amorphous-phase InGaZnO₄, Ga atom (bonded to 4 O; to 5 O without the defect; 2.09 Å from the defect) at an O vacancy holding two H (charge +2; as one H on metal and a hydroxyl; the missing O was bonded to 1 In and 2 Ga; nearest metals Ga at 1.9 Å, Ga at 2.1 Å, In at 2.3 Å, Zn at 2.9 Å and Zn at 3.1 Å) by r2SCAN (remark: such values missed their lab check; a learned potential made the glass; includes a lasting rearrangement of the glass) → C_Q (e²qQ/h) of ⁷¹Ga 20.1 MHz, quadrupolar asymmetry parameter η_Q 0.54